First-principles data

[r²SCAN+rVV10] Zr3CuO (zirconium copper oxide) (No. 63), (130) slab: work function = 3.74 eV
[r²SCAN] (10-10) V4Ga2CN surface (No. 164): surface energy = 1.84 J/m²
[GGA-PBEsol] Bi3Te4 (bismuth telluride) (No. 166), (0001) slab: surface energy = 0.11 J/m²
[HSEsol] Cu8Mg4Ge4Te15Cl (Cm): calculated band gap = 0.44 eV